When a substitutional chlorine impurity (Cl_O) in amorphous InGaZnO4 (at an O site originally bonded to Ga at 1.93 Å, Zn at 1.95 Å, Ga at 1.97 Å, Fermi level at the conduction band minimum, against ½Cl2 and ½O2) is calculated with HISS (remark: a learned potential made the glass; not checked against measurements; one site in one model; includes a lasting rearrangement of the glass), the defect formation energy, q = -1 is 2.45 eV. We ran rev-vdW-DF2 on adsorbed Co(cyclo-C(CHCH3)CHCHCHCH) on the (0001) facet of cobalt (remark: this method missed its lab check) and found that its reaction energy of formation from solid cobalt, gaseous CH4 and gaseous H2 is 6.79 eV. We ran optB88-vdW//rev-vdW-DF2 on Mo(CH2CHCHCH)(ads) on Mo(110) (remark: the same calculation in rev-vdW-DF2 missed its lab check) and found that its reaction energy of formation from solid molybdenum, gaseous CH4 and gaseous H2 is 3.40 eV. We ran optB88-vdW//rev-vdW-DF2 on N(CH3)2 adsorbed on the O-precovered (6.4 nm⁻²), Al/Ni-terminated NiAl(110) surface (0.94 nm² cell) (remark: the same calculation in rev-vdW-DF2 missed its lab check on clean surfaces; the search may have missed a lower arrangement of the layer) and found that its formation energy taking CH4(g), NH3(g) and H2(g) as reference states is 1.03 eV and its adsorption energy difference from the bare surface (positive if weaker) is -0.32 eV. We ran RPBE//rev-vdW-DF2 on Al(C2H5)2 on the Al-terminated (110) surface of Al3Ta (remark: the same calculation in rev-vdW-DF2 missed its lab check) and found that its reaction energy of formation from solid aluminum, gaseous CH4 and gaseous H2 is 3.19 eV. When Al(CH3)(ads) on Ru(10-15) is calculated with r2SCAN+rVV10//rev-vdW-DF2 (remark: the same calculation in rev-vdW-DF2 missed its lab check), the reaction energy of formation from solid aluminum, gaseous CH4 and gaseous H2 is -1.80 eV. When Mo(H2O)N adsorbed on Mo/N-terminated β-Mo2N(001) is calculated with RPBE//rev-vdW-DF2 (remark: the same calculation in rev-vdW-DF2 missed its lab check), the E_f (vs. Mo(s), NH3(g), H2O(g), H2(g)) is 1.04 eV. We ran RPBE//rev-vdW-DF2 on Al(CH3CH(CH2)CH3)(dmap) adsorbed on Al-terminated θ-CuAl2(001) (dmap: 1-dimethylamino-2-propoxide) (remark: the same calculation in rev-vdW-DF2 missed its lab check) and found that its E_f [Al(s)/CH4(g)/H2O(g)/NH3(g)/H2(g) references] is 7.45 eV.